Task: estimate the r²SCAN result for O$_{6}$SZn$_{7}$ (space group C2).
Answer: B$_{0}$ 135 GPa

Task: estimate the r²SCAN result for Ti2Ni2In (space group P4/mbm).
Answer: B$_{0}$ 151 GPa

Q: What does r2SCAN+U give for La2Cu2O5 (space group Pnma)?
A: The B$_{0}$ is 134 GPa.

Q: What does r2SCAN+rVV10 give for As$_{4}$B$_{30}$PSi$_{4}$ (space group P-1)?
A: The B$_{0}$ is 167 GPa.

Q: What does r²SCAN give for BiMg$_{2}$S$_{8}$Sc$_{3}$ (space group R-3m)?
A: The B$_{0}$ is 71 GPa.

Task: estimate the r²SCAN result for CdInGeAsSeCl2 (space group P-3m1).
Answer: B$_{0}$ 18 GPa

Q: What does r²SCAN give for Zr2NbBeB5 (space group P3m1)?
A: The B$_{0}$ is 239 GPa.

Task: estimate the r²SCAN result for BeLa$_{2}$O$_{4}$ (space group P2$_{1}$/c).
Answer: B$_{0}$ 125 GPa

Q: What does r2SCAN+rVV10 give for BrI$_{2}$Li$_{2}$Rb (space group Pmn2$_{1}$)?
A: The B$_{0}$ is 14 GPa.

Task: estimate the r2SCAN+rVV10 result for alpha-La$_{2}$S$_{3}$.
Answer: B$_{0}$ 77 GPa

Q: What does r2SCAN+rVV10 give for Cl$_{3}$S$_{3}$TiZr$_{2}$ (space group P2/c)?
A: The B$_{0}$ is 38 GPa.

Task: estimate the r²SCAN result for CaCsO$_{8}$ReW (space group P2/c).
Answer: B$_{0}$ 39 GPa

Task: estimate the r2SCAN+rVV10 result for AgZn2AlTe4 (space group I-42m).
Answer: B$_{0}$ 51 GPa

Task: estimate the r²SCAN result for C$_{3}$Sc$_{2}$Ta (space group Immm).
Answer: B$_{0}$ 214 GPa

Task: estimate the GGA-PBEsol result for AlOs$_{4}$Si$_{3}$ (space group Im-3m).
Answer: B$_{0}$ 299 GPa

Q: What does r2SCAN+rVV10 give for Al$_{2}$CuNaTe$_{4}$ (space group P2$_{1}$/m)?
A: The B$_{0}$ is 26 GPa.